First-principles data

Crystal & Case & Method & Remark & Desorption energy of the gaseous product [eV] \\
\hline
α-cristobalite SiO2(101) with 4.9 NH2 per nm² & etch step (*O)3Si(NH2) + HF(g) + H2O(g) → (*O)2SiF(NH2) + *OH + H2O(g) (HF breaking the Si-O back bond, with H2O as the proton's relay), 1.63 nm² cell & rev-vdW-DF2//r²SCAN+rVV10 & not checked against measurements; a better way to the gas may need less; the surface is metastable, as it has a lower form & 0.61 \\
NH$_{2}$/NH-terminated β-Si$_{3}$N$_{4}$(0001) (6.0 NH$_{2}$/nm², 6.0 NH/nm²) & etch step (*N)2(*NH)Si(OH) + H2O(g) + H2O(g) → (*N)(*NH)Si(OH)2 + *NH + H2O(g) (H2O breaking the Si-N back bond (to *N), with a second H2O as the proton's relay), 1.50 nm² surface cell & r²SCAN+rVV10 & not checked against measurements; a better way to the gas may need less & 0.35 \\